crystal, space group, theory, remark, highest zone-center phonon [cm-1]
SnCa₂Ba, Cmcm, HISS, without LO-TO splitting, 180